Simulation summary

Crystal	Theory	Breaking N-O bond distance at the TS [Å]	Magnitude of the imaginary frequency at the transition state in the rigid-slab approximation [1/cm]	q_ads(TS), net Bader charge [e]	ΔE_ZPE‡ for the forward reaction [eV]
N2O* → N2* + O* on Pt(111)	rev-vdW-DF2	1.65	496	-0.59	-0.07